DFT results

Task: estimate the DFT (PBE) result for the (01-12) surface of Ba2CuS (space group P-3m1).
Answer: surface energy 0.39 J/m²

Task: estimate the RPBE result for H3NiPr (space group Cmcm) (compare: mixture) (remark: 4f levels left out).
Answer: volume in RPBE 11.07 Å³ per atom and formation energy in RPBE -0.341 eV per atom

Q: What does DFT (r2SCAN) give for HfO2: monoclinic HfO2 with 1 C and 2 N added, and 2 O removed, structure 1ce7e3?
A: The energy from the start is -1.47 eV.

Q: What does VASP (PBEsol) give for BP with Be impurities at 10^19.05 cm⁻³, grown at 1100 °C under conditions corresponding to 0.5 on a scale from anion-poor (0) to anion-rich (1) (remark: in holes, at the solubility limit)?
A: The log10 of the doping limit per cm³ is 19.55.